Calculated properties

HfAl₂CaO₆ (C2/c) / r2SCAN / formation energy -3.5 eV atom⁻¹